crystal & method & length of the reacting Ta–Br bond in the first reactant [Å] & Ta–Br Mayer bond order in the first reactant (reacting bond) & Hirshfeld charge of Ta in the first reactant [e] & second reactant's reacting Al–H bond length [Å] & MBO of the reacting Al–H bond in reactant 2 & Hirshfeld charge at the Al center of the second reactant [e] \\
\hline
ligand-exchange pathway from TaH2Br3 + AlH3 to TaH3Br2 + AlH2Br in the gas phase & ωB97X-D3(BJ) & 2.41 & 1.18 & 0.48 & 1.59 & 0.95 & 0.49 \\